Computed values

DFT (r2SCAN) predicts that Br added to a threefold-coordinated C atom (bonded to three Si) near the interface of SiO2 with the polar surfaces of 4H-SiC (1.0 Å deep in 4H-SiC, interface 2, C-face (000-1) 4H-SiC/SiO2) (remark: one site in one model; shallow levels aren't counted; a lower structure may be missing) has a stable charge across the gap of 4H-SiC of 0.00 e.